ordered Mg0.5Cd0.5S (space group R3m), under 1.5 GPa pressure by GGA-PBEsol → lowest Γ-point phonon frequency excluding acoustic modes (imaginary reported as negative) 53.72 1/cm, average κL at 300 K 10.35 W/mK, lattice thermal conductivity κ⊥ (normal to c) at 300 K 11.50 W/mK, κph ∥ c at 300 K 8.031 W/mK, κl,avg (300 K, no isotope scattering) 10.67 W/mK